Calculated properties

Ge on Al's site next to interstitial N in wurtzite AlN (space group P63mc) (charge +1, spin 1/2, about Cs symmetry, nucleus: Al with 5 N at 1.91 to 2.22 Å, 3.22 Å from the atom with the most spin) was studied in HSE06 hybrid DFT, where its quadrupole coupling eQVzz/h of ²⁷Al equals -5.17 MHz, its field-gradient asymmetry η equals 0.36, its net spin on the atom (in its Voronoi cell) equals -0.003 electrons, its net s spin on the atom (in its PAW sphere) equals -0.001 electrons, its net p spin on the atom (in its PAW sphere) equals -0.001 electrons and its net d spin on the atom (in its PAW sphere) equals -0.001 electrons.
Within r²SCAN on HSE06 geometries, an interstitial Ta atom in α-Al2O3 (charge 0, spin 1/2, about C1 symmetry, nucleus: Al with 6 O at 1.83 to 2.05 Å, 2.96 Å from the atom with the most spin) is found to have a quadrupole coupling eQVzz/h of ²⁷Al of -5.41 MHz and a net spin on the atom (in its Voronoi cell) of 0.004 electrons.